{"formula": "Cs2O (cesium oxide)", "sg": "Pnnm, No. 58", "case": "(001)-oriented surface, 10.5 Å thin film", "xc": "r²SCAN+D3(BJ)-ATM", "surface formation energy [J/m2]": 0.35}
{"formula": "TiNiGa", "sg": "P-62m", "case": "(10-10) surface, 5.8 Å film", "xc": "PET-OMat-S (machine-learned potential)", "surface formation energy [J/m2]": 2.09}
{"formula": "SnGeSb2Te5", "sg": "Cm", "case": "(010) surface, 12.2 Å film", "xc": "MACE-MPA-0 (machine-learned potential)", "surface formation energy [J/m2]": 0.07}
{"formula": "dhcp aluminum", "sg": "P63/mmc, No. 194", "case": "(10-10)-oriented surface, 7.4 Å thin film", "xc": "MEAM (force field)", "surface formation energy [J/m2]": 0.64, "expt.": "Al (Fm-3m): mean surface energy 1.08 J/m² (solid at melting point)"}
{"formula": "hcp cobalt", "case": "(0001)-oriented surface, 17.8 Å thin film", "xc": "GGA-PBEsol", "surface formation energy [J/m2]": 2.53, "expt.": "Co (β (HCP), P63/mmc): mean surface energy 2.1 J/m²"}
{"formula": "Ag (silver)", "case": "(001)-oriented surface, 12.2 Å thin film", "xc": "GGA-PBEsol", "surface formation energy [J/m2]": 1.10, "expt.": "Ag (Fm-3m): mean surface energy 1.14 J/m²"}
{"formula": "KMgBi", "sg": "P4/nmm, No. 129", "case": "(100)-oriented surface, 12.2 Å thin film", "xc": "LAK", "remark": "doubtful: it includes the strain energy of another functional's geometry", "surface formation energy [J/m2]": 0.40}
{"formula": "WCu5", "sg": "P6322", "case": "(10-10) surface, 7.8 Å film", "xc": "r2SCAN meta-GGA", "remark": "doubtful: it includes the strain energy of another functional's geometry", "surface formation energy [J/m2]": 2.22}
{"formula": "wolframite-type zinc tungstate", "case": "(001)-oriented surface, 10.0 Å thin film", "xc": "PET-MAD-S 1.6 (machine-learned potential)", "surface formation energy [J/m2]": 1.02}
{"formula": "CuIn4", "sg": "Ccce, No. 68", "case": "(110)-oriented surface, 10.9 Å thin film", "xc": "GGA-PBEsol", "surface formation energy [J/m2]": 0.66}
{"formula": "AgCu2Sn", "sg": "P-6m2, No. 187", "case": "(11-20)-oriented surface, 4.1 Å thin film", "xc": "GGA-PBEsol", "surface formation energy [J/m2]": 0.95}
{"formula": "T′-La2CuO4", "sg": "I4/mmm", "case": "(100) surface, 7.9 Å film", "xc": "GGA-PBEsol", "surface formation energy [J/m2]": 1.08}
{"formula": "chalcopyrite zinc silicon phosphide", "sg": "I-42d, No. 122", "case": "(110)-oriented surface, 3.8 Å thin film", "xc": "GGA-PBE", "remark": "doubtful: it includes the strain energy of another functional's geometry", "surface formation energy [J/m2]": 0.66}
{"formula": "WMo", "sg": "C2/m, No. 12", "case": "(100)-oriented surface, 13.3 Å thin film", "xc": "r²SCAN+SOC", "remark": "doubtful: it includes the strain energy of another functional's geometry", "surface formation energy [J/m2]": 3.27}
{"formula": "YScInN3", "sg": "P3m1, No. 156", "case": "(11-20)-oriented surface, 10.0 Å thin film", "xc": "r2SCAN meta-GGA", "remark": "doubtful: it includes the strain energy of another functional's geometry", "surface formation energy [J/m2]": 2.17}
{"formula": "orthorhombic ruthenium ditelluride", "case": "(100)-oriented surface, 8.0 Å thin film", "xc": "PET-OMAD-S (machine-learned potential)", "surface formation energy [J/m2]": 1.49}
{"formula": "ZrPtSi2", "sg": "Pmc21, No. 26", "case": "(010)-oriented surface, 6.9 Å thin film", "xc": "GGA-PBEsol", "surface formation energy [J/m2]": 2.50}
{"formula": "tetragonal silver indium sulfide", "case": "(110)-oriented surface, 8.4 Å thin film", "xc": "PET-OMat-S (machine-learned potential)", "surface formation energy [J/m2]": 0.34}
{"formula": "PtNiSi2", "sg": "Pmn21, No. 31", "case": "(100)-oriented surface, 5.2 Å thin film", "xc": "GGA-PBEsol", "surface formation energy [J/m2]": 1.86}
{"formula": "AgCu2AuSn2", "sg": "I4mm, No. 107", "case": "(100)-oriented surface, 4.2 Å thin film", "xc": "GGA-PBE", "surface formation energy [J/m2]": 0.69}
{"formula": "GaAlInN3", "sg": "P3m1", "case": "(11-20) surface, 6.1 Å film", "xc": "GGA-PBEsol", "surface formation energy [J/m2]": 1.80}
{"formula": "Cd (cadmium)", "sg": "I4/mmm, No. 139", "case": "(110)-oriented surface, 13.6 Å thin film", "xc": "r²SCAN+rVV10", "remark": "doubtful: it includes the strain energy of another functional's geometry", "surface formation energy [J/m2]": 0.52, "expt.": "Cd (phase not stated): mean surface energy 0.67 J/m² (573 K)"}
{"formula": "FeB-type hafnium monosilicide", "case": "(100)-oriented surface, 10.2 Å thin film", "xc": "r2SCAN meta-GGA", "surface formation energy [J/m2]": 2.62}
{"formula": "CdSb (cadmium antimonide)", "sg": "Pbca, No. 61", "case": "(010)-oriented surface, 12.4 Å thin film", "xc": "r2SCAN meta-GGA", "surface formation energy [J/m2]": 0.39}
{"formula": "NbWGe2Si2", "sg": "C2/m, No. 12", "case": "(100)-oriented surface, 12.2 Å thin film", "xc": "GGA-PBEsol", "surface formation energy [J/m2]": 1.96}
{"formula": "TaTiSi4", "sg": "F222", "case": "(110) surface, 6.2 Å film", "xc": "GGA-PBEsol", "surface formation energy [J/m2]": 2.73}
{"formula": "LaNiBN", "sg": "P4/nmm, No. 129", "case": "(100)-oriented surface, 7.5 Å thin film", "xc": "GGA-PBE", "surface formation energy [J/m2]": 1.50}
{"formula": "In2WO6", "sg": "P42/mnm, No. 136", "case": "(001)-oriented surface, 14.5 Å thin film", "xc": "GGA-PBE", "surface formation energy [J/m2]": 1.10}
{"formula": "VMnAlB2", "sg": "Amm2, No. 38", "case": "(010)-oriented surface, 4.4 Å thin film", "xc": "GGA-PBEsol", "remark": "doubtful", "surface formation energy [J/m2]": 3.53}
{"formula": "Zr2Ag", "sg": "I4/mmm, No. 139", "case": "(001)-oriented surface, 6.0 Å thin film", "xc": "EAM (force field)", "surface formation energy [J/m2]": 1.95}
{"formula": "Al2GaNP2", "sg": "P3m1, No. 156", "case": "(11-20)-oriented surface, 3.6 Å thin film", "xc": "PBE+D4", "remark": "doubtful: it includes the strain energy of another functional's geometry", "surface formation energy [J/m2]": 0.68}
{"formula": "δ′-dititanium nitride", "case": "(110)-oriented surface, 5.8 Å thin film", "xc": "GGA-PBE", "remark": "doubtful: it includes the strain energy of another functional's geometry", "surface formation energy [J/m2]": 2.72}